| Crystal | Space group | Case | Functional | Remark | Result |
|---|---|---|---|---|---|
| BN | F-43m | B on N's site, charge +1, spin 1/2, about Cs symmetry, nucleus: B with 3 N at 1.52 to 1.54 Å and 1 B at 1.73 Å, 1.73 Å from the atom with the most spin | HSE06 | the ground state is unsure | nuclear quadrupole coupling constant of ¹¹B 0.87 MHz; ηQ 0.38; N↑ − N↓ in the atom's Voronoi cell 0.224 electrons; net s-electron spin within the atom's projector augmented-wave sphere 0.018 electrons; p-orbital spin population in the atom's PAW sphere 0.157 electrons |
| monoclinic HfO2(010) between Pt(111) electrodes | - | Hf atom (bonded to 5 O at 1.99 to 2.25 Å, 1 F at 2.11 Å and 1 Pt at 3.20 Å; bonded to the added F; 3.0 Å into the monoclinic HfO2(010) from the electrode's outer plane) at F on O's site (2.4 Å into the monoclinic HfO2(010) from the electrode's outer plane) in a stack | LAK ΔSCF on r²SCAN geometries | atoms' shifts narrowly missed their lab check; one small model of the interface; the frozen core made Hf's shifts 21% too large in test molecules | Hf 4f BE shift vs. the same atom without the defect 0.38 eV |
| amorphous 2:1:3 indium-gallium-zinc oxide | - | In atom (neighbours O at 2.05, 2.11, 2.13, 2.18 and 2.23 Å; nearest metal Zn at 3.22 Å; 2.33 Å from the defect) at an O vacancy (charge +2; the missing O was bonded to 3 In and 1 Ga; nearest metals In at 2.2 Å, In at 2.3 Å, In at 2.5 Å, Ga at 2.6 Å and Ga at 3.1 Å) | r²SCAN ΔSCF | not checked against measurements; a learned potential made the glass; without the cell's charged background, about 0.2 eV higher per unit of positive charge | ΔEB(In 3d) with respect to the pristine-film In average 0.11 eV |
| ferroelectric lithium niobate | R3c | point defect Br_O, with the pure elements as reservoirs | HSE06 | an unsure finite-size correction; a lower state may be missing; not checked against measurements | ΔEf(q = +7) with the Fermi energy at the VBM -8.72 eV |
| diamond (carbon) | - | N_C–Mg_C, in its lowest form at each charge | HSE06 | - | acceptor level (0/−) above Ev 2.14 eV; pressure coefficient of ε(0/-1) − EV 1 meV/GPa; pressure coefficient of EC − ε(0/-1) 4 meV/GPa |
| adsorbate-free Pd(111) surface | - | ordered monolayer of the thiol C6H6S (R-SH → RS* + ½ H2, R = phenyl), 5.09 molecules per nm², 2 per cell | optB88-vdW on rev-vdW-DF2 geometries | not checked against measurements; r2SCAN+rVV10's magnetism here may be an artefact; noisy by about 0.05 eV | work function of the bare surface 5.59 eV |
| C at a Σ = 13 (510)[001] symmetric tilt GB in body-centred cubic W | - | one solute atom per 0.77 nm² | PBEsol | only its sign in r2SCAN was checked against measurements; the fracture surfaces are metastable | Rice-Wang change in work of separation per solute atom, solute at its most stable site on either fracture surface (negative if embrittling) -0.47 eV |
| missing N atom near the interface of an Al2O3 film on Al0.25Ga0.75N(0001) | - | 6.1 Å into the Al0.25Ga0.75N from interface 2, the N face, (000-1), of Al0.25Ga0.75N against Al2O3, at a site bonded to 4 Ga | HSE06 | one site in one model; this method missed its lab check | isotropic Ga-69 hyperfine coupling constant of the atom with the largest spin density, charge state +2 162.8 MHz |
| monoclinic gallium oxide | - | V_O–Be_Ga, charge 0, spin 1/2, on the Ga site with 4 O at a mean 1.84 Å and the O site with 3 Ga at a mean 1.91 Å, about Cs symmetry, nucleus: Be with 3 O at 1.56 to 1.59 Å, part of the defect, 3.9 Å from the atom with the most spin | DD-PBE0 on HSE06 geometries | this charge is never the stable one | ⁹Be isotropic hyperfine interaction constant a -0.08 MHz; ⁹Be dipolar HFC constant A_dip (A∥ = A_iso + 2A_dip) -0.31 MHz; CQ(⁹Be) 2.10 MHz; N↑ − N↓ in the atom's Voronoi cell 0.036 electrons |
| AlN(10-10) with one OH on each surface Al atom and one H on each surface N atom | - | C atom (bonded to 3 H and Al; one of 3 alike) of intact adsorbed AlMe3, coverage 1.08 per nm² | PBEsol ΔSCF on r²SCAN+rVV10 geometries | its lab check passed, but had no case like this; the surface is metastable, as it has a lower form | BE(C 1s) relative to E_vac of the surface prior to adsorption (single-line experimental calibration) 287.51 eV |
| SiO2 layer on Si(110) | - | Si dangling bond (backed by three Si, a centre of the Pb family) with P in place of the Si near the interface, 0.8 Å into the Si from interface 2 | r2SCAN | one site in one model; not checked against measurements | passivation reaction energy (negative if exothermic) exchanging atoms with black P and Si (Fermi level at mid-gap of Si) -1.42 eV |
| wurtzite gallium nitride | P6_3mc | V_Ga–Be_Ga, net spin 2 μB at charge +2 and 1 μB at charge +1 | HSE06 | the same atoms are lower as another defect; such energies were too low in their lab check | Eem for electron capture at q = +2 (vertical, if radiative) 1.94 eV; vertical optical transition energy for hole ionization at q = +2 1.28 eV |
| Si0.5Ge0.5(100), with OH on each dimer's Si and H on its Ge, on alternate sides of the row | - | band of the Si-O stretch of OH bonded to Si (mixed with the bend of OH bonded to Si; motion of the slab's own bonds; the higher in wavenumber of 2 such; 3 modes per cell) at the reacting site before the step O-H* + HfCl4 → O-HfCl3* + HCl, 1.2 nm² cell | r²SCAN+rVV10 | not checked against measurements; one random arrangement of the alloy | integrated IR absorption intensity per cell, polarised along the surface normal 8.1 km/mol |
| amorphous oxide of In and Ga in the atomic ratio 1:1 | - | Ga atom (bonded to 4 O; to 5 O without the defect; 2.22 Å from the defect) at an O vacancy (charge 0; the missing O was bonded to 1 In and 2 Ga; nearest metals Ga at 1.4 Å, In at 1.9 Å, Ga at 2.2 Å, In at 3.6 Å and Ga at 3.7 Å) | r2SCAN | such values missed their lab check; a learned potential made the glass | ⁷¹Ga quadrupolar coupling constant C_Q -10.0 MHz; asymmetry parameter η of the electric field gradient tensor 0.38 |
| a-HfO2 with OH coverage of 6.7 nm⁻² | - | surface O atom (bonded to Hf, and to C of the adsorbate; accepting an H bond from O; 1.4 Å below the adsorbate-free surface's top heavy atom) beside reacted CF2 (turned into CHF2 (with H from the slab, on Hf and O)), coverage 0.84 per nm² | HSE06 ΔSCF on r²SCAN+rVV10 geometries | its lab check passed, but had no case like this; one small patch, and a learned potential made the glass; other products may be lower | BE(O 1s) relative to E_vac of the surface prior to adsorption (single-line experimental calibration) 536.46 eV; oxygen 1s core-electron binding energy shift (ΔCEBE) from the same level in the substrate 2.11 eV |
| CO* on C-precovered Rh(211), 5.6 C nm⁻² | - | 1.07 nm² cell | rev-vdW-DF2 | the surface itself rearranges; the layer has a lower arrangement that the search missed | q_Bader(ads) -0.24 e; adsorption-induced work function change 0.38 eV; upper end of the adsorbate's harmonic vibrational spectrum 1854 cm⁻¹ |
| amorphous oxide of In and Zn in the atomic ratio 1:2 | - | O atom (bonded to 2 In and 2 Zn; to 2 In and 3 Zn without the defect; 3.40 Å from the defect) at interstitial H (charge +1; as a hydroxyl; nearest metals Zn at 2.3 Å, Zn at 2.5 Å, Zn at 2.5 Å, In at 2.6 Å and Zn at 2.7 Å) | r2SCAN | not checked against measurements; a learned potential made the glass; without the cell's charged background, about 0.2 eV higher per unit of positive charge; with the core hole its sign may differ | initial-state chemical shift of the O 1s binding energy from its mean in the defect-free film -0.25 eV; change in the atom's initial-state O 1s binding energy on introducing the defect 0.07 eV |
| MgO | Fm-3m | Al on Mg's site next to Ti on Mg's site, charge +1, spin 1, about C2v symmetry, nucleus: Al with 6 O at 1.95 to 1.97 Å, part of the defect, 3.0 Å from the atom with the most spin | PBEsol on HSE06 geometries | the isotropic part lacks core polarization | a_iso(²⁷Al) 27.4 MHz; ²⁷Al anisotropic hyperfine constant b (A∥ = a + 2b) 0.61 MHz |
| uncoated RuAl(110) substrate | - | ordered monolayer of the carboxylic acid C19H38O2 (R-COOH → RCOO* + ½ H2, R = octadecyl) | r²SCAN+rVV10 on rev-vdW-DF2 geometries | this kind of calculation missed its lab check; r2SCAN+rVV10's magnetism here may be an artefact | SAM packing density with the lowest energy per adsorbate (3.19 vs 3.99 vs 5.32) 5.32 molecules/nm² |
| [WO2(C4H4O5)(OH)]⁻(aq) | - | octahedral, singlet, ligand bound by 1 alcohol O and 2 carboxyl O, protonated at carboxyl O; ligand, in any protonation state: L-malate | B3LYP-D4/C-PCM with 12 explicit outer waters | - | average of the W–O(alcohol) bond lengths 1.954 angstrom; avg. d(W–O_carboxyl) 2.301 angstrom; mean bond length ⟨W–O_oxo⟩ 1.754 angstrom; W–O(H) bond length (avg.) 1.912 angstrom; total number of HBs donated to the outer solvating waters 2; number of hydrogen bonds accepted from outer-sphere water molecules 7 |
| yttrium-doped HfO2 in the polar Pca2_1 phase, Y on 6.25% of cation sites with compensating V_O on 1.56% of O sites | - | clamped to the polar phase's (001) plane at -3% biaxial strain, in its own lowest orientation, one quasi-random Hf30Y2O63 cell | r²SCAN+rVV10 | not checked against measurements | energy relative to the polar orthorhombic Pca2_1 film -63.6 meV per formula unit |
| a shorted capacitor of wurtzite Ga0.67Sc0.33N (0001) between V-ended VN(111) electrodes | - | 8 cation planes thick, ordered alloy with zigzag chains of the rarer cation, rock-salt VN strained to fit the film, single domain | LDA on r²SCAN+rVV10 geometries | the same calculation in HSE06 missed its lab check; an interface reacted; rough, as the potential in the film isn't linear | n-type SBH (polarization away from the interface) 0.98 eV; electron barrier Φe at the interface with positive bound polarization charge 1.01 eV; depth of the valence-band maximum below the electrode Fermi level (P away from the interface) 2.05 eV; depth of the valence-band maximum below the electrode Fermi level (P toward the interface) 2.03 eV |
| HfZrO4 (HZO) | Pc | V_O–Y_Zr, on the O site with 1 Hf + 2 Zr neighbours at a mean 2.11 Å, net spin 1 μB at charge +2 and 0 μB at charge +1 | HSE06 | the host also self-traps holes; such barriers missed their lab check, and real ones can be far lower | hole capture barrier Eb (classical, CCD, initial charge state q = +1) 0.11 eV |
| Ta2C (tantalum hemicarbide) | P-3m1 | vanadium-for-Ta substitution, rich limits set by the pure elements or spontaneous vacancies, ignoring other compounds | PBEsol on r²SCAN geometries | not checked against measurements | heat of solution of bulk vanadium at the Ta-rich limit 0.51 eV; heat of solution of bulk vanadium at the C-rich limit -0.49 eV |